amorphous InGaZnO4, O atom (bonded to 1 In, 1 Ga and 1 Zn at 1.83 to 2.16 Å), no defects, quench #2 by HSE06 on r2SCAN geometries (remark: such values missed their lab check; a learned potential made the glass) → quadrupole coupling C_Q of ¹⁷O 4.99 MHz